Calculated properties

| crystal | space group | system | theory | remark | E_f [eV per atom] | measured |
|---|---|---|---|---|---|---|
| ordered HfSn₀.₅Ge₀.₅O₄ | Cm, no. 8 | - | SevenNet-0 (machine-learned potential) | - | -2.55 | - |
| CSi₉ | R3m, no. 160 | - | PBE | - | 0.19 | - |
| ordered AlSb₀.₅As₀.₅ | P-4m2, no. 115 | - | SevenNet-l3i5 (machine-learned potential) | - | -0.30 | - |
| Ga₃AlIn₂N₆ | P31m, no. 157 | - | SevenNet-l3i5 (machine-learned potential) | - | -0.44 | - |
| Mg₂CdWO₆ | Imm2, no. 44 | - | PBEsol | - | -2.02 | - |
| In₅NP₃As | Cc, no. 9 | Cc ordering, 47% unlike pairs | PET-OMat-S (machine-learned potential) | - | -0.11 | - |
| 4H-SiC | - | initial structure: P63mc, variant 1 | PBE | doubtful: it includes the strain energy of another functional's geometry | -0.27 | formation enthalpy -66.6 kJ/mol, or -0.345 eV/atom (4H) |
| Mn₆CBi₄ | P6₃/mmc, no. 194 | - | PBE | - | 0.23 | - |
| ordered Nb₀.₅Ta₀.₅C | P4/mmm, no. 123 | - | PBEsol | - | -0.66 | - |
| Au3CuI4 | R-3m | - | PET-OMat-S (machine-learned potential) | - | 0.04 | - |
| Ba₂SnO₄ | I4/mmm, no. 139 | - | PBEsol | doubtful: it includes the strain energy of another functional's geometry | -2.41 | - |
| B₆N₅P | R32, no. 155 | - | LDA | doubtful: it includes the strain energy of another functional's geometry | -1.05 | - |